DFT results

formula & symmetry & expt. & theory & Eg (r2SCAN+SOC) [eV] \\
\hline
CsLiCeCl6 & P-31c & - & r2SCAN + SOC & 1.85 \\
α-Ga2O3 & R-3c & band gap = 5.1 eV (α, corundum) & r2SCAN + SOC & 3.55 \\
Sr3MgPtO6 & R-3c & - & r2SCAN + SOC & 3.09 \\
Rb2Li2ZrSe4 & C2/m & - & r2SCAN + SOC & 1.15 \\
Rb4Au2SbP & Amm2 & - & r2SCAN + SOC & 1.20 \\
C₁₆H₁₈N₂O₃ & P2₁ & - & r2SCAN + SOC & 3.47 \\
Cd2Sb2O7 & Fd-3m & - & r2SCAN + SOC & 1.31 \\
Tl₂Pb₂Ge₂O₇ & P3̄m1 & - & r2SCAN + SOC & 2.86 \\
KC3O5N4H & P-1 & - & r2SCAN + SOC & 2.97 \\
NaCu₂AsS₄ & I4̄2m & - & r2SCAN + SOC & 1.02 \\
HgAsP & R3m & - & r2SCAN + SOC & 0.57 \\
SrTcO₄I & C2/m & - & r2SCAN + SOC & 1.34 \\